Formula & Space group & Case & Method & Formation enthalpy [eV] \\
\hline
triclinic Ga$_2$In$_2$AsSb$_3$ & P1 & $\mathrm{In_{Ga}}$[0] center (next to 1 As and 3 Sb), vs. pure elements, 32 atoms/cell & DFT (PBEsol) & 0.14 \\